Task: estimate the r2SCAN result for VFe4Co (space group P4/mmm).
Answer: formation energy from the elements -0.13 eV atom⁻¹

Task: estimate the r2SCAN result for Pd5PtSi (space group P4/mmm).
Answer: average volume per atom 15.1 Å^3/atom

Q: What does r2SCAN give for Ba2MnO3 (space group C2/c)?
A: The bulk modulus B is 80 GPa.

Task: estimate the r2SCAN result for Zr4CO (space group Pnc2).
Answer: magnetic moment per atom 0.00 μB per atom

Task: estimate the r²SCAN+rVV10 result for La4AuTe3 (space group Pm-3m).
Answer: average volume per atom 32.9 Å^3/atom

Q: What does r2SCAN give for the (11-2) surface of Cu16Cd7SnSi8Se24S8 (space group Cm)?
A: The surface energy per unit area is 0.42 J m-2.

Q: What does r2SCAN give for the (310) surface of ErAsO4 (space group I41/amd)?
A: The surface energy per unit area is 0.91 J m-2.

Task: estimate the r2SCAN result for the (111) surface of VAs (space group Cmcm).
Answer: surface energy per unit area 1.36 J m-2